DFT results

Crystal  System  Functional  Remark  Result
GeS₂ (amorphous)  reaction S-S + NH3 → S-NH2 + H-S of one molecule with one S-S bond, lowest found in a search over such bonds  PBE0-D3(BJ) on r²SCAN+rVV10 geometries  barely checked against measurements; a learned potential made the glass; probably about 0.2 eV too low, to judge by coupled cluster on molecules  energy of the activated complex relative to the free gas and the bare glass 0.46 eV
GeSe (amorphous)  reaction Ge-Se + NH3 → Ge-NH2 + H-Se of one molecule with one Ge-Se bond, lowest found in a search over such bonds  rev-vdW-DF2 on r²SCAN+rVV10 geometries  barely checked against measurements; a learned potential made the glass; probably about 0.2 eV too low, to judge by coupled cluster on molecules  energy of the activated complex relative to the free gas and the bare glass 0.95 eV
In₂O₃ (amorphous)  reaction In-O + NH3 → In-NH2 + H-O of one molecule with one In-O bond, mean over 3 typical bonds  r²SCAN on r²SCAN+rVV10 geometries  barely checked against measurements; a learned potential made the glass; probably about 0.2 eV too low, to judge by coupled cluster on molecules; the search is unsure in glasses with a metal; at some sites the attacked bond doesn't fully break; at some sites it includes a lasting rearrangement of the glass  energy of the activated complex relative to the free gas and the bare glass 2.94 eV
(111) surface of diamond covered with hydrogen except at the reaction site  reaction PH3(g) → PH2* + H* (dissociative adsorption) at two neighbouring top atoms (bare C and bare C), 0.88 nm² cell  RPBE//r²SCAN+rVV10  r2SCAN+rVV10 missed its lab check on barriers; a spin crossing wasn't calculated; a structure isn't fully relaxed; its electronic state is in doubt  transition-state energy relative to the separated reactants 0.17 eV
SrTiO₃ (amorphous)  reaction Ti-O + H2 → Ti-H + H-O of one molecule with one Ti-O bond, lowest found in a search over such bonds  r²SCAN on r²SCAN+rVV10 geometries  barely checked against measurements; a learned potential made the glass; probably about 0.2 eV too low, to judge by coupled cluster on molecules; the search is unsure in glasses with a metal; reducing the cations instead may be far more favourable; the attacked bond doesn't fully break  energy of the activated complex relative to the free gas and the bare glass 0.85 eV
amorphous SiOₓ with x = 1.5 (modelled as Si44O66)  reaction Si-O + H2 → Si-H + H-O of one molecule with one Si-O bond, mean over 3 typical bonds  PBE0-D3(BJ) on r²SCAN+rVV10 geometries  barely checked against measurements; the glass is a bond-switching model; probably about 0.2 eV too low, to judge by coupled cluster on molecules; at some sites the attacked bond doesn't fully break; at some sites a higher saddle may lie on the way  energy of the activated complex relative to the free gas and the bare glass 2.59 eV; reaction barrier measured from the molecule's most stable state beside the bond 2.58 eV
amorphous SiOCN with 11% H (modelled as Si40O40N18C10H14)  reaction Si-O + CH3OH → Si-OCH3 + H-O of one molecule with one Si-O bond, at one 1.62 Å bond picked as typical, with the attacked Si bonded to 2 O and 2 N, and the leaving O to 2 Si at an angle of 130° to the bond  r²SCAN+rVV10  barely checked against measurements; the glass is a bond-switching model; probably about 0.2 eV too low, to judge by coupled cluster on molecules  energy of the activated complex relative to the free gas and the bare glass 2.44 eV; reaction barrier measured from the molecule's most stable state beside the bond 2.68 eV
Si-rich a-SiN:H with 13 at.% H (Si₅₂N₅₆H₁₆ model)  reaction Si-N + HCl → Si-Cl + H-N of one molecule with one Si-N bond, at one 1.75 Å bond picked as typical, with the attacked Si bonded to 1 H and 3 N, and the leaving N to 3 Si at angles of 108° and 133° to the bond  r²SCAN+rVV10  barely checked against measurements; the glass is a bond-switching model; probably about 0.2 eV too low, to judge by coupled cluster on molecules; the highest of 2 saddles  energy of the activated complex relative to the free gas and the bare glass 1.83 eV; reaction barrier measured from the molecule's most stable state beside the bond 0.67 eV